{"formula": "KTb(SeO4)2", "sg": "#147", "xc": "r2SCAN meta-GGA", "ΔH_f [eV/atom]": -1.68}
{"formula": "V2Co9Ga", "sg": "#123", "xc": "r2SCAN meta-GGA", "ΔH_f [eV/atom]": -0.03}